Simulation summary

We ran PET-MAD-S 1.6 (machine-learned potential) on Al$_{2}$CuLiTe$_{4}$ [I$\bar{4}$, tetragonal] (remark: without LO-TO splitting) and found that its highest optical phonon frequency at Γ is 351 cm^-1.
We ran LAK on GaBNP [P3m1, trigonal] ((0001) in-plane biaxial strain of -3.6%, no out-of-plane cell relaxation) and found that its hole effective mass m$_{h}$* harmonically averaged over directions is 0.406 mₑ, its ΔE vs. the undeformed cell is 46.20 meV per atom and its mean in-plane stress σ$_{∥}$ (positive = tensile) is -18.30 GPa.
We ran LAK on AlSnO3 [P-31m] (remark: doubtful: it includes the strain energy of another functional's geometry) and found that its formation enthalpy is -2.45 eV per atom.
When MgAs$_{2}$ [I4$_{1}$22, tetragonal] (under 4 GPa) is calculated with DFT (PBEsol), the V/N is 21.8 Å³/atom.
We ran r2SCAN meta-GGA on TlSeS [P21/c] and found that its lowest q = 0 optical phonon frequency ν$_{opt}$ (minus sign if imaginary) is 27.52 cm^-1.
When CoV [Pm$\bar{3}$m, cubic] is calculated with optB86b-vdW, the V/N is 11.8 Å³/atom.
We ran r2SCAN meta-GGA on wurtzite BeSe (sheared by +4.5% between the [1$\bar{1}$00] and [11$\bar{2}$0] axes) and found that its ΔE vs. the undeformed cell is 6.175 meV per atom and its shear stress is 2.544 GPa.
When KCdSbI5Br [P1] is calculated with HISS (remark: doubtful), the hole effective mass m$_{h}$* harmonically averaged over directions is 2.563 mₑ.
We ran r2SCAN meta-GGA on LuSc2InN4 [I4/mmm] and found that its formation enthalpy is -1.57 eV per atom.
When stannite SnMnCu$_{2}$Se$_{4}$ [I$\bar{4}$2m, tetragonal] (biaxially strained by -1% in the (001) plane) is calculated with r2SCAN meta-GGA, the lattice parameter a is 5.706 Å, the cell parameter along the c axis is 11.55 Å, the volumetric mass density is 5.443 g cm⁻³, the average nearest-neighbour interatomic distance is 2.447 Å, the smallest first-neighbour distance of copper is 2.410 Å and the d$_{max}$ from Cu to its first coordination shell is 2.410 Å. In experiments on unstrained SnMnCu2Se4 (tetragonal, I-42m), a = 5.744 Å and the density is 5.43 g/cm³ (X-ray density).
We ran DFT (PBEsol) on Ir$_{3}$Sc$_{2}$Ca [P4/mmm, tetragonal] (remark: without LO-TO splitting) and found that its highest optical phonon frequency at Γ is 321 cm^-1.
When PbPtLi$_{2}$Sr [I4mm, tetragonal] is calculated with HSE06 hybrid DFT, the lowest q = 0 optical phonon frequency ν$_{opt}$ (minus sign if imaginary) is 62.91 cm^-1.